Within r2SCAN, MnNiBe2 (space group Fm-3m) is found to have a highest magnetic moment on any atom of 3.15 μB, a volume magnetization μ0M of 1.01 T and a magnitude of the spin polarization at the Fermi level of 50 %. NaCaOs4P4 (space group P4/mmm) was studied in r2SCAN+rVV10, where its magnetic moment equals 0.00 μB/atom.